First-principles data

With LDA, we obtain for the Ge3SeTe2 (11-20) surface [P3m1, no. 156] (10.2-Å-thick slab) a calculated direct band gap of 0.867 eV.
Calculations on HfSn2SiO8 [Immm] with HSE06 yield a calculated direct band gap of 4.020 eV.
Calculations on the AgScSe2 (010) surface [P212121, no. 19] (9.8-Å-thick slab) with HISS yield a calculated direct band gap of 2.757 eV.
With N12-SX, we obtain for Sr2TeH2 [I4/mmm] a calculated direct band gap of 2.599 eV.
Calculations on CdInAsS [R3m] with GGA-PBEsol (remark: doubtful: the gap is so narrow that the bands may be crossed or inverted) yield a calculated direct band gap of 0.036 eV.
With HSE06, we obtain for the Li2Se2Sr (11-20) surface [P-3m1, no. 164] (6.4-Å-thick slab) a calculated direct band gap of 3.288 eV.
With HSE06, we obtain for the FrH2Na (100) surface [P4/nmm, no. 129] (4.5-Å-thick slab) a calculated direct band gap of 3.653 eV.
With r²SCAN, we obtain for AgF4Sc [P21/c, no. 14] a calculated direct band gap of 2.865 eV.
With HSE06, we obtain for the (0001) surface of Sr4HgPb2 [R-3m] (9.2 Å film) a calculated direct band gap of 0.762 eV.
With BLYP, we obtain for the AgNa2O4P (100) surface [I-42m, no. 121] (12.1-Å-thick slab) a calculated direct band gap of 0.615 eV.
With HSE06, we obtain for the (101) surface of Ba3In2O4S2 [I4/mmm] (12.7 Å film) a calculated direct band gap of 1.454 eV.
Calculations on the CuMgP (11-20) surface [P63mc, no. 186] (7.9-Å-thick slab) with HSE06 yield a calculated direct band gap of 1.721 eV.